Calculated properties

Formula  Symmetry  Case  Functional  Density of states within about 0.4 eV of the Fermi level [states/eV per atom]
Ca4Bi2Sb  I-42d  In substituting for Bi, 1 in 8  DFT-HSE06  0.094
hexagonal Ti$_{2}$GaN  P6$_{3}$/mmc  Ni incorporated on the Ga sublattice, 1 in 8  DFT-HSE06  0.322
orthorhombic CaMg$_{2}$Pt  Pnma  neutral Ca vacancy, 32-atom cell  mBEEF  0.466
monoclinic HfNb$_{2}$Ti$_{3}$C$_{6}$  C2/m  neutral Ti-on-Nb antisite defect, 36-atom cell  DFT-r2SCAN  0.240